Calculated properties

r2SCAN predicts that SrRhGe2Si (space group I4mm) has a resistivity from phonons at 300 K (in the basal plane) of 28.32 μΩ cm, a resistivity from phonons at 300 K (along c) of 20.70 μΩ cm, an electron-phonon coupling constant λ of 0.466 and an electrons' mean free path at 300 K of 7.686 nm.

r2SCAN gives Nb4ZnC2P (space group P-6m2) a resistivity from phonons at 300 K (in the basal plane) of 32.47 μΩ cm, a resistivity from phonons at 300 K (along c) of 32.16 μΩ cm, an electron-phonon coupling constant λ of 0.315 and an electrons' mean free path at 300 K of 7.382 nm.

r2SCAN gives IrGaO4 (space group I41md) (remark: doubtful) a resistivity from phonons at 300 K (in the basal plane) of 32.47 μΩ cm, a resistivity from phonons at 300 K (along c) of 75.71 μΩ cm, an electron-phonon coupling constant λ of 0.129 and an electrons' mean free path at 300 K of 9.854 nm.

PBEsol predicts that BaSrCu2Si2 (space group P-3m1) (cell parameters taken from BaCaCu2Si2) has a resistivity from phonons at 300 K (in the basal plane) of 19.45 μΩ cm, a resistivity from phonons at 300 K (along c) of 122.0 μΩ cm, an electron-phonon coupling constant λ of 0.469 and an electrons' mean free path at 300 K of 4.786 nm.